First-principles data

Compound & Symmetry & Case & Functional & Remark & Result & experimental value \\
\hline
monoclinic ordered WS$_{1.75}$Se$_{0.25}$ & No. 6 & +1% uniaxial strain along [010], other dimensions held & rev-vdW-DF2 & - & m$_h$* (harmonic average over directions) 0.633 m_e & - \\
tetragonal ordered BaZr$_{0.5}$Ti$_{0.5}$O$_3$ & No. 123 & +3% uniaxial strain along [110], other dimensions held & revTPSS & doubtful & m$_h$* (harmonic average over directions) 1.296 m_e & - \\
Sc5InN6 & Cmmm & +2% biaxial strain in the (100) plane, other dimensions held & r2SCAN meta-GGA & doubtful & m$_h$* (harmonic average over directions) 0.369 m_e; strain energy per atom 12.96 meV/atom & - \\
tetragonal ordered SnZr$_{0.5}$Ti$_{0.5}$O$_3$ & No. 123 & - & mBJ & - & m$_h$* (harmonic average over directions) 0.443 m_e & - \\
tetragonal ordered Ba$_{0.5}$Sr$_{0.5}$HfO$_3$ & No. 123 & +2% biaxial strain in the (001) plane, other dimensions held & DFT (PBE) & doubtful & m$_h$* (harmonic average over directions) 1.309 m_e & - \\
cubic ordered Cd$_{0.5}$Zn$_{0.5}$In$_2$O$_4$ & No. 216 & - & DFT-LDA & doubtful & m$_h$* (harmonic average over directions) 3.636 m_e & - \\
BePdF6 & R-3 & -3.6% biaxial strain in the (0001) plane & WC & - & m$_h$* (harmonic average over directions) 3.317 m_e & - \\
monoclinic Al$_2$Ga$_3$InN$_6$ & No. 8 & +2% uniaxial strain along [010] & rSCAN & - & m$_h$* (harmonic average over directions) 0.534 m_e & - \\
Sn2GeSiO8 & Cmmm & -1% uniaxial strain along [010] & DFT (PBEsol) & - & m$_h$* (harmonic average over directions) 1.340 m_e; strain energy per atom 1.607 meV/atom; axial stress under uniaxial loading (tensile positive) -4.568 GPa & - \\
monoclinic ordered Ge$_{0.25}$Si$_{0.75}$O$_2$ & No. 5 & - & PBEsol+U & - & m$_h$* (harmonic average over directions) 2.323 m_e & - \\
TaVO5 & Pm & at 1.5 GPa & r2SCAN meta-GGA & - & m$_h$* (harmonic average over directions) 1.945 m_e & - \\
gamma-cuprous bromide & - & - & AM05 & - & m$_h$* (harmonic average over directions) 0.431 m_e & hole mass 1.4 m_e (weighted average) \\
cubic CoSiV & No. 216 & - & DFT (PBE) & - & m$_h$* (harmonic average over directions) 0.718 m_e & - \\
monoclinic AlGaS$_3$ & No. 9 & +0.75% biaxial strain in the (001) plane & DFT (PBEsol) & - & m$_h$* (harmonic average over directions) 1.248 m_e; strain energy per atom 0.362 meV/atom; mean in-plane stress σ$_∥$ (positive = tensile) 0.476 GPa & - \\
Mg2ZrTiO6 & P4/mmm & - & DFT (PBE) & doubtful & m$_h$* (harmonic average over directions) 1.659 m_e & - \\
orthorhombic FeHf$_2$NbO$_8$ & No. 35 & - & r2SCAN meta-GGA & doubtful & m$_h$* (harmonic average over directions) 1.612 m_e & - \\
monoclinic ordered Cd$_{0.25}$Zn$_{0.75}$Se$_{0.5}$Te$_{0.5}$ & No. 6 & +2.4% biaxial strain in the (001) plane & r2SCAN meta-GGA & doubtful & m$_h$* (harmonic average over directions) 0.480 m_e & - \\
rhombohedral ordered Mg$_{0.4}$Cd$_{0.4}$Hg$_{0.2}$S & No. 160 & - & DFT (PBEsol) & - & m$_h$* (harmonic average over directions) 0.344 m_e & - \\
tetragonal HfO$_7$SnSr$_3$ & No. 107 & +0.75% biaxial strain in the (001) plane & DFT (PBEsol) & - & m$_h$* (harmonic average over directions) 1.323 m_e; strain energy per atom 1.294 meV/atom; mean in-plane stress σ$_∥$ (positive = tensile) 2.125 GPa & - \\
rhombohedral AlBiO$_3$ & - & - & DFT-LDA & doubtful & m$_h$* (harmonic average over directions) 2.073 m_e & - \\
InGaS2 & R3m & -1% biaxial strain in the (0001) plane & PBE+D3(BJ) & - & m$_h$* (harmonic average over directions) 0.335 m_e; strain energy per atom 1.809 meV/atom; mean in-plane stress σ$_∥$ (positive = tensile) -1.139 GPa & - \\
cubic STO & No. 221 & +1.2% uniaxial strain along [110] & DFT (PBE) & - & m$_h$* (harmonic average over directions) 1.189 m_e; strain energy per atom 1.402 meV/atom; axial stress under uniaxial loading (tensile positive) 3.194 GPa & - \\
CaZnO2 & R3m & R3m order with 38% unlike pairs & DFT-LDA & doubtful & m$_h$* (harmonic average over directions) 1.092 m_e & - \\
monoclinic ordered Sc$_{0.25}$Ga$_{0.25}$Al$_{0.5}$N & No. 6 & +4.5% biaxial strain in the (010) plane & DFT (PBE) & doubtful & m$_h$* (harmonic average over directions) 1.267 m_e & - \\